Computed values

Formula & Symmetry & System & Method & Remark & Result \\
\hline
Sn substituting for one Ir atom at a depth of 0.8 Å in Si-terminated IrSi(011) & - & lattice constants ordered b < a < c, tin displaced from the site upon relaxation & r2SCAN+rVV10 on rescaled rev-vdW-DF2 geometries & the same calculation in rev-vdW-DF2 missed its lab check on pure metals; reference state: a whole plane shifted sideways, so it may depend on the slab's size; reference state: metastable, as a structure with a displaced host atom lies lower & segregation energy (from the like site 3.5 Å deep, negative if this site is favored) -1.66 eV \\
gaseous CuF(vtms) & - & name: fluoro(vinyltrimethylsilane)copper & ωB97M-V//ωB97X-D3(BJ) & not checked against measurements; the double hybrid and the other functionals disagree & vertical ionization energy 9.21 eV; adiabatic ionization energy (the cation is rearranged) 8.69 eV \\
Sc3RuC4 & C2/m & r2SCAN structure, axes b < c < a & DFT-PBEsol & - & product ρλ of resistivity and mean free path (constant mean free path, from the conductivity's mean over directions) 25.2 ×10⁻¹⁶ Ω m² \\
H-covered Si(001)-2×1, strained by +1.5% in its plane & - & reaction Ge2H6(g) + H* → GeH3* + GeH4(g) (exchange with a surface group; the molecule's Ge atom gives one of its own H atoms to the leaving group, and takes the surface's) at a surface Si atom, 2.44 nm² cell & transition-state theory on r2SCAN+rVV10 & not checked against measurements & log10 of the rate constant of crossing the barrier in s⁻¹ (from the adsorbed state, 800 °C) 6.4; log10 of the rate constant of crossing the barrier in s⁻¹ (from the adsorbed state, 1000 °C) 7.6 \\
SiCl$_3$OH(ads) on Mo$_5$Si$_3$(110) with Si termination & - & - & detailed balance with unit sticking on optB88-vdW//rev-vdW-DF2 & the same calculation in rev-vdW-DF2 missed its lab check on binding energies & log10 of the desorption rate constant in s⁻¹ (200 °C) 11.0; log10 of the desorption rate constant in s⁻¹ (300 °C) 12.0; log10 of the desorption rate constant in s⁻¹ (400 °C) 12.6 \\
the reaction CHCHCH* → C2H2* + CH* on Si-terminated CoSi2(111) & - & - & harmonic transition-state theory on optB88-vdW//rev-vdW-DF2 & the same calculation in rev-vdW-DF2 missed its lab check on barriers & log10 of the forward rate constant in s⁻¹ (200 °C) -1.0; log10 of the forward rate constant in s⁻¹ (300 °C) 1.4; log10 of the forward rate constant in s⁻¹ (400 °C) 3.1; log10 of the backward rate constant in s⁻¹ (300 °C, per site at unit coverages) 8.3 \\
amorphous In-Ga-Zn oxide (In:Ga:Zn = 5:1:3) & - & O atom (neighbours Ga at 1.84 Å (which has 4 O), Zn at 1.94 Å (4 O), In at 2.08 Å (5 O); 3.46 Å from the defect) at an O vacancy (charge +2; the missing O was bonded to 3 In and 1 Zn; nearest metals Zn at 2.1 Å, In at 2.5 Å, In at 2.8 Å, In at 2.9 Å and Zn at 3.2 Å) & LAK with a full core hole on r2SCAN geometries & such values missed their lab check; a learned potential made the glass; includes a lasting rearrangement of the glass & shift of the onset of the O K-edge absorption (relative to the same atom without the defect) -0.35 eV; shift of the centroid of the O K-edge absorption (relative to the same atom without the defect) 0.19 eV \\
Ni adatom on a free-standing 1H-MoS$_2$ monolayer with a nearest-neighbour S divacancy in the top layer & - & adsorption minimum, atom coming from beneath the sheet & r2SCAN+rVV10 & this method missed its lab check & height above the sheet's mid-plane -2.52 Å \\
aqueous cleavage of the P-O bond of PO(OH)2-OSi(OH)3 (a cluster model of phosphosilicate glass) by water (helped by H3PO4) & - & 1 M etchant, 3 more waters treated explicitly, associative channel & PBE0-D3(BJ)/SMD//B3LYP-D4 & this method missed its lab check & Gibbs energy of the reactant complex relative to the separated reactants (25 °C) -17.5 kJ/mol; Gibbs energy of the first transition state relative to the separated reactants (P-O forms and 2 H transfers, 25 °C) 90.0 kJ/mol; Gibbs energy of the intermediate relative to the separated reactants (adduct, 25 °C) 77.2 kJ/mol; Gibbs energy of the second transition state relative to the separated reactants (P-O breaks and 2 H transfers, 25 °C) 91.0 kJ/mol; Gibbs energy of the product complex relative to the separated reactants (25 °C) -21.2 kJ/mol \\
1,3-dimethylimidazol-2-ylidene adsorbed on β-Si3N4(0001) with 6.0 NH2 and 6.0 NH per nm² & - & 0.67 intact molecules per nm² & r2SCAN+rVV10 & - & deformation energy of the surface 0.03 eV; deformation energy of the adsorbate 0.01 eV; interaction energy of the deformed adsorbate and surface -0.65 eV; nonlocal dispersion term of the adsorption energy -0.31 eV \\
the third transition state in the aqueous cleavage of the Si-Ge bond of Si(GeH3)2F-GeH3 (a cluster model of SiGe) by water & - & 3 further explicit waters, in pure water, associative path; at this point: 2 H transfers & ωB97M-V/SMD//B3LYP-D4 & - & intrinsic atomic orbital charge on the central Si 1.18 e; intrinsic atomic orbital charge on the leaving Ge -0.13 e \\
a-SiO$_2$ surface at a free OH coverage of 1.4 per nm² & - & one impact of a neutral 25 eV Ar atom, incident along the normal, on a line that passes 0.34 Å from O 0.6 Å below the top and 1.46 Å from Si 1.2 Å below the top, slab at 0 K, at the moment of the greatest force on the projectile & r2SCAN+rVV10 on r2SCAN geometries & not checked against measurements; one trajectory, not a mean; a learned potential made the glass & potential energy (relative to the slab at rest and the projectile far away) 8.83 eV \\
clean monoclinic HfO$_2$(001) & - & ordered monolayer of the sulfonic acid C4H10O3S (R-SO3H → RSO3* + H*, R = butyl, H* on a surface anion), packing density 2.53 molecules/nm², 2 per supercell & BEEF-vdW on rev-vdW-DF2 geometries & not checked against measurements; includes a rearrangement of the surface & reaction energy per molecule (from the uncoated surface and the gas, negative if favourable) -2.66 eV \\
Cu substituted at the Ta position in non-crystalline Ta$_{50}$N$_{32}$O$_{18}$ & - & mean value over the sites sampled & DFT (r2SCAN) & a learned potential made the glass & Bader charge of Cu -0.03 e; Bader volume of Cu 12.7 Å³; magnetic moment of Cu 0.0 μB; distance from Cu to its nearest atom 2.03 Å \\
amorphous gallium zinc oxide with an atomic Ga:Zn ratio of 5:1 & - & Ga atom (bonded to 4 O; 2.34 Å from the defect) at interstitial H (charge +1; as a hydroxyl; nearest metals Ga at 2.3 Å, Ga at 2.4 Å, Zn at 2.4 Å, Ga at 2.7 Å and Ga at 2.8 Å) & DFT (r2SCAN) & such values missed their lab check; a learned potential made the glass & quadrupole coupling C_Q of ⁷¹Ga -13.6 MHz; field-gradient asymmetry η 0.40 \\
4H-SiC/SiO$_2$ heterostructure formed on the polar faces & - & O dangling bond (backed by one Si) (charge -1; 3.4 Å into the amorphous SiO2 from the interface at the Si face (0001) of 4H-SiC; nearest its centre are O at 0.0 Å, Si at 1.5 Å and O at 2.7 Å) in a stack & PBEsol on HSE06 geometries & atoms' shifts narrowly missed their lab check; one small model of the interface & initial-state Si 2p binding-energy shift caused by the defect (one atom 3.7 Å from the defect's centre) -0.63 eV; initial-state O 1s binding-energy shift caused by the defect (one atom 3.7 Å from the defect's centre) -0.54 eV; initial-state O 1s binding-energy shift caused by the defect (one atom 3.8 Å from the defect's centre) -0.75 eV \\
H-covered 4H-SiC(000$\bar{1}$) & - & reaction CH3(g) + H* → CH4(g) (abstraction by a radical) at a surface C atom, 0.98 nm² simulation cell & transition-state theory on RPBE//r2SCAN+rVV10 & r2SCAN+rVV10 missed its lab check on barriers & log10 of the rate of crossing the barrier in s⁻¹ (from the gas at 1 Torr, per free site, 1100 °C) 2.8; log10 of the rate of crossing the barrier in s⁻¹ (from the gas at 1 Torr, per free site, 1350 °C) 3.2; log10 of the rate of crossing the barrier in s⁻¹ (from the gas at 1 Torr, per free site, 1600 °C) 3.4 \\
amorphous InGaZnO4 (cooled at 270 K/ps) & - & O atom (bonded to 2 In and 2 Zn; 2.69 Å from the defect) at an O vacancy holding one H (charge -1; as H on metal; the missing O was bonded to 1 In, 1 Ga and 2 Zn; nearest metals Zn at 1.7 Å, Zn at 1.8 Å, Ga at 1.8 Å, In at 2.6 Å and Zn at 3.3 Å) & DFT (r2SCAN) & such values missed their lab check; a learned potential made the glass; it may ionize in a larger cell; metals trap two of the electrons, and in HSE06 such forms are almost never as stable as charge +1 & quadrupole coupling C_Q of ¹⁷O 2.91 MHz; field-gradient asymmetry η 0.05 \\
Hf$_{0.5}$Zr$_{0.5}$O$_2$ with the monoclinic P21/c structure and 6.25% cationic substitution by Ce & - & coherent with the (111) plane of the polar phase at +2% biaxial strain, in its own most stable orientation, one SQS supercell (Hf$_{15}$Zr$_{15}$Ce$_2$O$_{64}$) & DFT (LDA) & not checked against measurements & mean static permittivity (at fixed strain) 20.7; static permittivity normal to the film (at fixed strain, with its long axis at about 55° to the film's normal, its twofold axis at about 55° to the film's normal and the normal within its obtuse angle) 21.3; mean optical permittivity 5.47; lowest principal static permittivity (at fixed strain) 17.8; middle principal static permittivity (at fixed strain) 21.5; highest principal static permittivity (at fixed strain) 22.8 \\
TiSi2 & Fddd & Mo on Ti's site, with a the shortest axis and c the longest & RPBE + defect scattering theory & not checked against measurements & residual resistivity in the dilute limit (averaged over directions) 7.18 μΩ cm per at.% \\
SiCl$_3$I/HfSi(210) (Si termination, lattice parameters b < c < a) & - & - & detailed balance with unit sticking on r2SCAN+rVV10//rev-vdW-DF2 & the same calculation in rev-vdW-DF2 missed its lab check on binding energies; an adsorbate has partly split & log10 of the desorption rate constant in s⁻¹ (200 °C) -4.8; log10 of the desorption rate constant in s⁻¹ (300 °C) -1.1; log10 of the desorption rate constant in s⁻¹ (400 °C) 1.4 \\
splitting of CH$_3$NCH$_2$CH* into CH$_3$N* + CH$_2$CH* on the mixed nickel/silicon-terminated NiSi(111) surface & - & - & harmonic transition-state theory on rev-vdW-DF2 & this method missed its lab check on barriers & log10 of the forward rate constant in s⁻¹ (200 °C) -0.5; log10 of the forward rate constant in s⁻¹ (300 °C) 1.9; log10 of the forward rate constant in s⁻¹ (400 °C) 3.6; log10 of the backward rate constant in s⁻¹ (300 °C, per site at unit coverages) -3.7 \\
supported Co_6 cluster on the θ-TaN(0001) surface with a complete NH layer in the next N positions & - & putative global minimum, unreacted with the surface & RPBE & the same calculation in r2SCAN+rVV10 missed its lab check; rests on an intact structure that is metastable against reacting with the surface; an idealized termination & binding energy per atom against isolated adatoms (positive if bound) 0.43 eV; energy to detach one atom as an isolated adatom 0.50 eV; energy per atom relative to the bulk metal 1.92 eV; binding energy per atom against free atoms (positive if bound) 2.43 eV; energy to split into adsorbed clusters of 4 and 2 atoms 0.74 eV; energy to split into adsorbed clusters of 3 and 3 atoms -1.37 eV \\
N on O's site in amorphous In-Ga-Zn oxide (In:Ga:Zn = 1:2:1) & - & at an O site originally bonded to Ga at 1.95 Å, Ga at 1.98 Å, Zn at 2.03 Å, In at 2.16 Å & DFT (r2SCAN) & a learned potential made the glass; not checked against measurements, and a related check on crystals missed; one site in one model & transition level above valence band (+1/-1) 0.94 eV \\
amorphous InGaZnO_x (In/Ga/Zn molar ratio 2/1/1) & - & O atom (of a hydroxyl; neighbours In at 2.17 Å (which has 6 O), In at 2.25 Å (6 O), In at 2.29 Å (6 O); H at 0.967 Å; 0.97 Å from the defect) at interstitial H (charge +1; as a hydroxyl; nearest metals In at 2.7 Å, In at 2.7 Å, In at 2.8 Å, In at 3.2 Å and Ga at 3.4 Å), broadened by 1 eV, energy scale aligned to the experimental peak of ZnO & r2SCAN with half a core hole & not checked against measurements; a learned potential made the glass & peak cross-section of the O K-edge absorption (1st of 2 peaks) 1.21 Mb; peak cross-section of the O K-edge absorption (2nd of 2 peaks) 1.12 Mb \\
HfZrO4 & Pc & Ag on Hf's site, polar orthorhombic phase, Hf and Zr in alternate (001) planes, charge -3, atom: O with 2 Zr at 2.09 to 2.11 Å, 1 Hf at 2.15 Å and 1 Ag at 2.32 Å, 2.3 Å from the defect & r2SCAN ΔSCF & such values missed their lab check & core-level O 1s binding-energy shift (relative to the same site in the perfect crystal) -0.99 eV; core-level O 1s binding-energy shift (relative to the mean over O's sites in the perfect crystal) -0.78 eV; initial-state part of the O 1s shift (relative to the same site in the perfect crystal) -0.85 eV; final-state (screening) part of the O 1s shift (relative to the same site in the perfect crystal) -0.14 eV \\
amorphous WO$_3$ slab with a surface OH density of 4.1 per nm², modeling the native oxide on tungsten & - & reaction [C4H12NSi]H* + HfCl4 → [C4H12NSi]HfCl3* + HCl at a full inhibitor layer of bis(dimethylamino)dimethylsilane (bound by SiMe2(NMe2)2 + 2 H* → SiC4H13N* + C2H7N; 2.0 per nm²), 1.46 nm² supercell, gas pressure 10 Pa & transition-state theory on ωB97M-V//r2SCAN+rVV10 & not checked against measurements; from a constrained structure, not a true saddle; one patch of a glass that a learned potential made; other bonds change too; the products lie above the transition state; the reference layer relaxed to a lower form; with estimated vibrations & Arrhenius activation energy of the reaction from the adsorbed state (250 °C) 1.36 eV; log10 of the rate constant of the reaction from the adsorbed state in s⁻¹ (250 °C) 0.0; log10 of the reaction probability per collision (250 °C) -5.3 \\
clean AlN(10$\bar{1}$0) surface & - & N atom (bonded to 2 C and Si) of intact adsorbed SiH(NMe2)3, surface concentration Γ = 1.08 nm⁻² & HSE06 ΔSCF on r2SCAN+rVV10 geometries & its lab check passed, but had no case like this; at best metastable, as a reacted form is lower & core-level N 1s binding energy (from the vacuum level of the adsorbate-free surface, calibrated to one measured line) 405.18 eV; core-level N 1s binding-energy shift (relative to the substrate's own line) 4.06 eV \\
amorphous InGaZnO_x (In/Ga/Zn molar ratio 2/3/1) & - & O atom (bonded to 1 In and 2 Ga; 2.83 Å from the defect) at an O vacancy holding one H (charge -1; as H on metal; the missing O was bonded to 1 In and 2 Ga; nearest metals Ga at 1.8 Å, Ga at 1.8 Å, In at 2.1 Å, Ga at 3.6 Å and Ga at 3.6 Å) & DFT (r2SCAN) & such values missed their lab check; a learned potential made the glass; it may ionize in a larger cell; metals trap two of the electrons, and in HSE06 such forms are almost never as stable as charge +1 & quadrupole coupling C_Q of ¹⁷O 5.08 MHz; field-gradient asymmetry η 0.43 \\
dissociative electron attachment to gas-phase NClBr yielding NCl⁻ + Br & - & - & CCSD(T)//ωB97X-D3(BJ) & not checked against measurements & thermochemical threshold energy at 0 K 0.74 eV \\
Al-terminated Al$_3$Ta(110) slab carrying adsorbed Al(N(CH$_3$)$_2$)Cl$_2$ & - & - & detailed balance with unit sticking on rev-vdW-DF2 & this method missed its lab check on binding energies & log10 of the desorption rate constant in s⁻¹ (200 °C) -10.0; log10 of the desorption rate constant in s⁻¹ (300 °C) -5.1; log10 of the desorption rate constant in s⁻¹ (400 °C) -1.7 \\
polar orthorhombic (Pca21) Hf$_{0.5}$Zr$_{0.5}$O$_2$ & - & (101) growth plane, -3% biaxial strain, disorder represented by a single quasi-random Hf$_{16}$Zr$_{16}$O$_{64}$ supercell & r2SCAN+rVV10 & - & effective coordination number of Hf 6.7; mean bond length of Hf 2.110 Å; effective coordination number of Zr 6.8; mean bond length of Zr 2.123 Å; effective coordination number of O 3.4; mean bond length of O 2.116 Å \\